DFT results

With DFT-r2SCAN, we obtain for the scandium–fluorine complex (Sc(Zr)–F(O)) in monoclinic ZrO₂ (q = 0, 3-fold coordinated O site, host O–Zr bond lengths 2.05–2.16 Å) (remark: such values missed their lab check, which had only other elements) an initial-state Zr 3d binding-energy shift from the perfect crystal (one atom 2.8 Å from the defect's centre) of 0.16 eV and an initial-state Zr 3d binding-energy shift from the perfect crystal (one atom 3.1 Å from the defect's centre) of 0.22 eV.